DFT results

Q: What does PET-OMAD-S+D3(BJ) (machine-learned potential) give for InGaS2 in R3m?
A: The shear modulus (Hill average) is 20.81 GPa, the Young's modulus (Hill average) is 52.96 GPa, the elastic constant C11 is 92.54 GPa, the elastic constant C12 is 32.83 GPa, the elastic constant C13 is 18.38 GPa and the elastic constant C33 is 48.31 GPa.

Q: What does PBEsol+D3 give for neutral aluminum on the phosphorus site (site 1 of 2) in Ga2Al2P3As in Pmm2, no. 25 (periodic cell with 32 atoms) (remark: doubtful)?
A: The net spin moment of the cell is 0.233 μB and the largest spin moment on one atom is 0.070 μB.

Task: estimate the LDA result for a (100)-oriented tetragonal rutile VO2 surface (t_film = 4.6 Å).
Answer: work function 5.7 eV
Experiment gives VO2 (P21/c) a work function of 4.81 eV.

Task: estimate the r²SCAN result for Co4Ni2PtCu5 in Pmm2, no. 25.
Answer: net magnetic moment 0.7 μB per atom

Task: estimate the GGA-PBE result for a (100)-oriented KLaTi2O6 surface in I-42m, no. 121 (t_film = 10.9 Å).
Answer: ionization potential 6.1 eV

Task: estimate the r²SCAN result for a neutral interstitial oxygen atom in PbSiGe2 in P-4m2, no. 115 (32-atom cell, chemical potentials of the pure elements) (remark: doubtful: it includes the strain energy of another functional's geometry).
Answer: formation energy -2.6 eV

Task: estimate the GGA-PBE result for a slab model of the (0001) surface of Sb (approx. thickness 15 Å, As instead of the outermost Sb) (remark: doubtful).
Answer: density of states within about 0.2 eV of the Fermi level 0.114 states/eV per atom

Task: estimate the r2SCAN+rVV10 result for a (111)-oriented YSn3 surface in Pm-3m, no. 221 (t_film = 5.3 Å) (remark: doubtful: it includes the strain energy of another functional's geometry).
Answer: surface energy 0.7 J/m²